Simulation summary

[DFT (r2SCAN)] RbScF4 (space group Cmcm): mean Bader basin volume (Rb) = 26.6 Å³, mean Bader basin volume (Sc) = 8.3 Å³, mean Bader basin volume (F) = 17.1 Å³
[DFT (r2SCAN)] Re2MgBa4O12 (space group R3m): mean Bader basin volume (Ba) = 22.2 Å³, mean Bader basin volume (Mg) = 4.5 Å³, mean Bader basin volume (Re) = 8.5 Å³, mean Bader basin volume (O) = 13.5 Å³
[DFT (r2SCAN)] Ag4LaBa3 (space group Pm): mean Bader basin volume (Ba) = 32.4 Å³, mean Bader basin volume (La) = 30.6 Å³, mean Bader basin volume (Ag) = 35.8 Å³
[r2SCAN+rVV10] AlSnS2 (space group P3m1): mean Bader basin volume (Al) = 4.4 Å³, mean Bader basin volume (Sn) = 27.6 Å³, mean Bader basin volume (S) = 25.4 Å³
[DFT (r2SCAN)] ZrHg (space group P4/mmm): mean Bader basin volume (Zr) = 16.7 Å³, mean Bader basin volume (Hg) = 25.9 Å³
[r2SCAN+rVV10] C2H9BKN (space group P2_1/c): mean Bader basin volume (K) = 20.3 Å³, mean Bader basin volume (B) = 2.8 Å³, mean Bader basin volume (C) = 8.6 Å³, mean Bader basin volume (N) = 12.5 Å³, mean Bader basin volume (H) = 8.7 Å³
[DFT (r2SCAN)] Ga3AuY2 (space group Cm): mean Bader basin volume (Y) = 16.2 Å³, mean Bader basin volume (Au) = 27.1 Å³, mean Bader basin volume (Ga) = 20.9 Å³
[DFT (r2SCAN)] Pd2MnMg (space group P4/mmm): mean Bader basin volume (Mg) = 5.4 Å³, mean Bader basin volume (Mn) = 12.5 Å³, mean Bader basin volume (Pd) = 21.7 Å³
[r2SCAN+rVV10] C7H7ClCuNO2 (space group P2_1/c): mean Bader basin volume (N) = 12.2 Å³, mean Bader basin volume (H) = 5.4 Å³, mean Bader basin volume (Cu) = 12.9 Å³, mean Bader basin volume (C) = 9.0 Å³, mean Bader basin volume (O) = 16.9 Å³, mean Bader basin volume (Cl) = 27.7 Å³
[DFT (r2SCAN)] NiCo2Ti2 (space group Cmcm): mean Bader basin volume (Ti) = 9.6 Å³, mean Bader basin volume (Co) = 14.8 Å³, mean Bader basin volume (Ni) = 15.1 Å³
[r2SCAN+U] Ca2HfMoO6 (space group P21/c): mean Bader basin volume (Ca) = 11.6 Å³, mean Bader basin volume (Hf) = 9.8 Å³, mean Bader basin volume (Mo) = 10.5 Å³, mean Bader basin volume (O) = 13.4 Å³
[DFT (r2SCAN)] Pd2BaGe2 (space group P4/nmm): mean Bader basin volume (Ba) = 24.5 Å³, mean Bader basin volume (Pd) = 21.4 Å³, mean Bader basin volume (Ge) = 19.3 Å³
[DFT (r2SCAN)] Mn8Nb3Hf (space group Cm): mean Bader basin volume (Hf) = 14.8 Å³, mean Bader basin volume (Nb) = 16.8 Å³, mean Bader basin volume (Mn) = 14.3 Å³
[r2SCAN+rVV10] InSbS4 (space group P2/m): mean Bader basin volume (In) = 14.8 Å³, mean Bader basin volume (Sb) = 15.2 Å³, mean Bader basin volume (S) = 27.1 Å³
[DFT (r2SCAN)] iron diantimonide (space group Pnnm): mean Bader basin volume (Fe) = 13.3 Å³, mean Bader basin volume (Sb) = 25.0 Å³
[DFT (r2SCAN)] Sc3IrIn3Si2 (space group P-62m): mean Bader basin volume (Sc) = 12.2 Å³, mean Bader basin volume (Ir) = 25.4 Å³, mean Bader basin volume (In) = 20.2 Å³, mean Bader basin volume (Si) = 26.5 Å³